Computed values

TiAgCu3Te4 in No. 23, under biaxial strain of -2.4% in the (001) plane, other dimensions fixed
functional: GLLB-SC
theoretical minimum direct band gap: 1.691 eV

LuTeF in No. 63
functional: vdW-DF
theoretical minimum direct band gap: 2.018 eV

rhombohedral AlBiO3 in No. 161, under biaxial strain of +2% in the (10-10) plane, other dimensions fixed
functional: HSE06
theoretical minimum direct band gap: 4.247 eV
orientationally averaged effective hole mass (harmonic average): 2.644 m_e
⟨σ∥⟩ (tension positive): 5.016 GPa

ZrMnRhGe in F-43m
functional: BEEF-vdW
remark: doubtful: the gap is so narrow that the bands may be crossed or inverted
theoretical minimum direct band gap: 0.219 eV

chalcopyrite SnCdP2 in No. 122
functional: PBEsol
theoretical minimum direct band gap: 0.363 eV
expt.: band gap 1.16 eV (chalcopyrite, 300 K, direct, undoped)

InSeF in No. 12
functional: vdW-DF-cx
theoretical minimum direct band gap: 1.281 eV

Ta2MoO8 in Cmm2
functional: PBEsol0
theoretical minimum direct band gap: 3.478 eV
median optical excitation energy: 7.749 eV

Al6C3N2 in No. 166, P = 12 GPa
functional: HSE06
remark: doubtful: the gap is so narrow that the bands may be crossed or inverted
theoretical minimum direct band gap: 0.941 eV

Ba2CdWO6 in Fm-3m, on the lattice of Ba2MnWO6
functional: r2SCAN
theoretical minimum direct band gap: 3.731 eV

ZrSe2O6 in P-3m1
functional: HSE06+D3
remark: doubtful: it relaxed to a cell whose proportions differ from the given one's by over 8%
theoretical minimum direct band gap: 5.612 eV

La4N2O3 in C2/m, +0.8% biaxial strain in the (001) plane
functional: HSE06
theoretical minimum direct band gap: 2.863 eV
E_strain: 1.014 meV atom⁻¹
⟨σ∥⟩ (tension positive): 1.108 GPa

FeC4O4 in Ibam, on the lattice of RuC4O4
functional: HSE06
theoretical minimum direct band gap: 2.726 eV

Pb2ZnWO6 in I4/m
functional: WC
theoretical minimum direct band gap: 2.471 eV

C2H8MgN2O4S2 in P21/c
functional: HSEsol
theoretical minimum direct band gap: 5.415 eV

B5AlP5As in No. 156
functional: HSE06
theoretical minimum direct band gap: 2.002 eV

Al2ZnS2TeSe in No. 1, keeping the ZnGa2S2TeSe lattice
functional: r2SCAN
theoretical minimum direct band gap: 2.734 eV

Ag2Rb5KBr4 in No. 12, -0.75% uniaxial deformation along [100]
functional: RS-DDH
theoretical minimum direct band gap: 3.304 eV

AuIF6 in Fm-3m
functional: vdW-DF3-opt2
theoretical minimum direct band gap: 1.511 eV

Sn2Cd2PSb3 in No. 5
functional: HSE06
theoretical minimum direct band gap: 0.282 eV

Sr4PBiSe in No. 107
functional: PBE0
theoretical minimum direct band gap: 1.324 eV

AlGaIn2N4 in No. 156
functional: B3PW91
theoretical minimum direct band gap: 1.851 eV

WMoN4 in No. 187, +2% (11-20) biaxial strain
functional: PBEsol
theoretical minimum direct band gap: 1.135 eV

ZnSnO2 in No. 11
functional: rev-vdW-DF2
remark: doubtful
theoretical minimum direct band gap: 1.474 eV

Ag2MgSiS4 in Pmn21, on the lattice of Ag2CdSiS4
functional: HSE06
theoretical minimum direct band gap: 2.761 eV